{"compound": "Ir(111) surface carrying 11.8 adsorbed hydrogen atoms per nm², with no termination before adsorption", "system": "A = 0.76 nm² per surface cell", "method": "r²SCAN+rVV10", "remark": "from a provisional projection", "back-bond strength as mean ICOHP after modification, intact Ir–Ir bonds of surface Ir bonded to 1 added H [eV]": -1.43}